Crystal, Space group, System, Functional, Remark, Result, observed
beta-gallium oxide, -, Zr substitutional on Ga adjacent to a Li substitutional on Ga (Zr_Ga–Li_Ga), r²SCAN, -, (2+/+) level relative to the valence band maximum -0.31 eV; (+/0) level relative to the valence band maximum 0.14 eV; (0/-) level relative to the valence band maximum 0.48 eV, -
quartz (silica), #154, C substitutional on O adjacent to an As substitutional on Si (C_O–As_Si), HSE06, As_Si–C_O(-3) has rearranged away from the named sites; the host may rearrange around As_Si–C_O(-3); As_Si–C_O(-3) may not be converged; As_Si–C_O can rearrange into a lower defect, total magnetic moment in charge state -3 0 μB, -
(101) intermetallic SrMgGa₃ surface, #119, "top layer a half-occupied layer of Sr, then Mg", r²SCAN, -, E_vac − EF 2.88 eV, -
Ge3AsP2, C2/m, -, r2SCAN+rVV10, -, out-of-plane distance between a layer's outermost nuclei 4.83 Å; center-to-center distance between adjacent layers in the bulk 6.72 Å; nearest atom-pair distance across the interlayer gap 3.49 Å, -
NiPt₂O₆ (nickel platinum oxide), #162, "(0001) surface plane, top layer a half-occupied layer of Ni, then 3 O", r²SCAN, -, Δz of surface Ni (positive away from the slab center) -0.57 Å, -
CaZn2, Imma, "(101) surface, ending in Ca over 2 Zn", r²SCAN, -, Δz of surface Ca (positive away from the slab center) -0.21 Å, -
(111) ytterbium hexaboride surface, #221, "top layer 3 B, then Yb", r²SCAN, -, isotropic surface stress f (tensile positive) 0.6 N/m, -
Ba₃SrIrO₆ (barium strontium iridium oxide), #167, "(022̄1) surface plane, top layer O (out of BaSrO₂), then O, Ba, Ir, Ba, O, O, BaSrO₂ and O, from the bulk band edges", r²SCAN, -, E_vac − E_VBM 2.95 eV, -
(101) rutile titanium dioxide surface, -, "top layer O, then Ti", r²SCAN, -, isotropic surface stress f (tensile positive) 0.4 N/m, -
RbZnH₂Se₂O₆Cl, #13, electron trapped by its own lattice distortion, r²SCAN, -, polaron binding energy 1.85 eV; energy level below the conduction band minimum 4.30 eV; lattice distortion energy 2.45 eV; hopping energy barrier E_hop 1.20 eV, -
(112̄0) intermetallic Ti₂Co₃Ga surface, #164, "top layer Ti₂Co₃Ga, then Ti₂Co₃Ga", r²SCAN, -, E_vac − EF 4.38 eV, -
(311̄) intermetallic In₂SnBi₂ surface, #12, "top layer In₂SnBi₂, then In₂SnBi₂", r2SCAN+rVV10, -, isotropic surface stress f (tensile positive) 0.5 N/m, -
BiSrO₂Br, #63, "Tm substitutional on Bi (Tm_Bi), under the most favorable growth conditions for the defect", r2SCAN with HSE06 band edges, -, E_form (EF at midgap) 0.94 eV, -
La₄AlSi₃ (lanthanum aluminum silicide), #25, "(100) surface plane, top layer La₂Si₂, then La₂AlSi", r²SCAN, -, E_vac − EF 2.69 eV, -
MgSn(BO3)2, R-3, "(10-14) surface, ending in 2 O over MgSnB2O2, from the bulk band edges", HSE06, -, E_vac − E_CBM 3.21 eV, -
(210) cubic barium stannate surface, -, "top layer a half-occupied layer of BaO, then SnO₂, from the bulk band edges", r²SCAN, -, E_vac − E_CBM 3.62 eV, BaSnO3 (Pm-3m): electron affinity 3.91 eV